Calculated properties

Calculations on FeCoB (P4/mbm) with GGA-PBE yield a calculated electronic band gap of 0.00 eV.
With r²SCAN, we obtain for BaMg2MnS4 (I-42m, #121) a maximum local moment m_max of 4.18 Bohr magnetons, a magnetization of 0.00 T and a FM stabilisation energy against the most favourable competing order of -5 meV per magnetic atom.
With HSE06, we obtain for Ca2PI (R-3m, #166) a calculated electronic band gap of 2.35 eV.
With r2SCAN+rVV10, we obtain for InSiI5 (P21/m, #11) an E_form of -0.46 eV per atom.